Calculated properties

Task: estimate the PET-OMat-S (machine-learned potential) result for AlYN2 (R-3m).
Answer: C44 94.45 GPa

Task: estimate the rSCAN result for SnGeSb2Te5 (R3m).
Answer: calculated band gap Eg 0.0 eV